Calculated properties

r2SCAN run on MgTaO3 in Pnma, no. 62 finished: formation energy = -2.97 eV per atom
r2SCAN+rVV10 run on MgNi2Bi in P-4 finished: volume = 16.9 Å³ per atom
HSE06 run on Be7Si2O11 in Pna2_1, no. 33 finished: computed band gap = 8.28 eV
r2SCAN run on Ca3RhBi3 in Pmn21 finished: density = 6.99 g/cm³, energy above competing phases = 48 meV/atom, cohesive energy = 3.43 eV/atom, states at Fermi level = 0.31 per eV per atom